DFT results

compound & symmetry & case & method & volume [Å³ per atom] \\
\hline
InAuO & No. 111 & external pressure of 2 GPa & SevenNet-l3i5 (machine-learned potential) & 18.8 \\